First-principles data

At the DFT (r2SCAN) level, FeAsSe (space group P21/c) shows a density of 7.34 g/cm³, an energy above competing phases of 48 meV/atom and a cohesive energy of 3.59 eV/atom. In experiments on FeAsSe (P21/c), the density is 7.24 g/cm³ (arsenopyrite type, 298 K, X-ray density).
According to HSEsol, CuAg2PTe4 (space group I-4) has a net moment of 0.00 μB/atom.
According to DFT (r2SCAN), Ta9Zr9C14 (space group C2/m) (spin polarization neglected) has a volume of 13.4 Å³/atom.
According to the study of a defect (r2SCAN+rVV10, against HSE06's band edges), interstitial Zn (Zn_i) in Sn2Cd2Sb3As (space group C2) has a defect's formation energy in mid-gap, under the growth that favours it of 1.36 eV and an interstitial's formation energy in mid-gap, from its element of 0.98 eV.
According to r2SCAN+rVV10, P4O6 (space group I-43m) has a shear modulus of 3 GPa and a Young's modulus of 8 GPa.
According to DFT (r2SCAN), WBaN3 (space group P21/c) has a density of 7.18 g/cm³, an energy above competing phases of 39 meV/atom and a cohesive energy of 5.66 eV/atom.
According to r2SCAN+D4, the (11-26) surface plane of HfLi2I6 (space group R-3) has a surface energy of 0.16 J/m2.
At the DFT (r2SCAN) level, Ba2Zn6Si3 (space group P-62m) shows an energy of formation of -0.29 eV/atom.
According to r2SCAN+U, TiMnLiO4 (space group P4322) has a shear modulus of 67 GPa and a Young's modulus of 171 GPa.
At the DFT (r2SCAN) level, ErRa2O3Cl (space group P4/nmm) shows a volume of 21.3 Å³/atom.
According to DFT (r2SCAN), Al3Pu2Ge (space group R-3m) has a shear modulus of 62 GPa and a Young's modulus of 149 GPa.
At the DFT (r2SCAN) level, Re3RbAs2 (space group C2/m) shows an energy of formation of -0.23 eV/atom.
According to DFT (r2SCAN), orthorhombic ZnGeN2 (space group Pna21) has an electronic permittivity by r2SCAN of 5.54.
According to DFT (r2SCAN), Ag8In (space group I4/mmm) has a bulk modulus of 99 GPa.
According to r2SCAN+rVV10, the (11-2) surface of CuP2 (space group P21/c) has a surface energy of 0.95 J/m2.
At the DFT (r2SCAN) level, SnMnPd2 (space group Fm-3m) shows an energy of formation of -0.53 eV/atom.
At the r2SCAN+rVV10 level, CeSb2 (space group Cmce) (remark: the magnetic order is undecided) shows a net moment of 0.29 μB/atom.
According to hybrid DFT (HSE06), Ba3Sn2O7 (space group I4/mmm) has a calculated band gap of 3.61 eV.
According to DFT (r2SCAN), LaTlP2S6 (space group P21/c) has an energy of formation of -1.00 eV/atom.
According to r2SCAN+D4, RhI3 (space group C2/m) has a bulk modulus of 20 GPa.
At the r2SCAN+rVV10 level, the (102) surface of In2SnTe (space group I-42d) shows a surface energy of 0.52 J/m2.
According to r2SCAN+rVV10, Ca8N5 (space group F-43m) has a calculated band gap of 0.00 eV.
According to HSEsol, La11Au12SnBi16 (space group P-4) has a density of 11.37 g/cm³ and an energy above competing phases of 27 meV/atom.
At the DFT (r2SCAN) level, the (110) surface of InGaGeS (space group I212121) shows a surface energy of 0.56 J/m2.
At the r2SCAN+rVV10 level, the (152) surface of Cd3Zn2TeSe4 (space group Imm2) shows a semilocal electron affinity of 4.60 eV and a semilocal ionisation energy of 5.42 eV.
According to DFT (r2SCAN), Hf36P (space group P-3m1) (no spin) has an energy of formation of -0.05 eV/atom.
According to G0W0@r2SCAN (with r2SCAN's spin-orbit coupling added), chalcopyrite BeSiAs2 (space group I-42d) has a calculated least direct gap by G0W0 with spin-orbit coupling of 1.86 eV and a calculated excess of the least direct gap over the band gap by G0W0 with spin-orbit coupling of 0.04 eV.
At the DFT (r2SCAN) level, a neutral Nb vacancy (V_Nb) in Nb3NaO8 (space group Ibam) shows a change of the net moment by a vacancy of 1 μB.
At the r2SCAN+D4 level, Lu2O2S (space group P-3m1) shows an energy of formation of -3.51 eV/atom.
At the DFT (r2SCAN) level, the (0 1 1) surface plane of RuInSr2O6 (space group P21/c) shows a surface energy of 1.49 J/m2.
At the r2SCAN+rVV10 level, the (31-2) surface of Sc4SbTe4 (space group C2/m) shows a surface energy of 0.55 J/m2.
At the RPBE level, the (0001) surface plane of Fe6HfGe6 (space group P6/mmm) (remark: on (0001), next to Fe) shows an energy of H2's fragments side by side in RPBE of -0.67 eV.